Simulation summary

lead hexaferrite (PbFe12O19) [P6_3/mmc] | MS2 | ΔHf: -1.37 eV per atom